According to DFT-r2SCAN, an orthorhombic Yb<sub>4</sub>Ni<sub>2</sub>C<sub>5</sub>(010) slab (space group Pmm2) has a γ<sub>surf</sub> of 1.34 J m-2.
According to DFT-r2SCAN, an orthorhombic MgNiIn(013) slab (space group Fddd) (spin-paired calculation) has a γ<sub>surf</sub> of 1.06 J m-2.
At the DFT-r2SCAN level, double perovskite La<sub>2</sub>ZnRhO<sub>6</sub> shows a mass density of 7.23 g/cm³, an energy relative to competing phases of -10 meV per atom and an E<sub>coh</sub> of 5.69 eV atom⁻¹.
According to DFT-HSE06, triclinic V<sub>6</sub>O<sub>11</sub> (space group P-1) has a theoretical bandgap of 0.00 eV.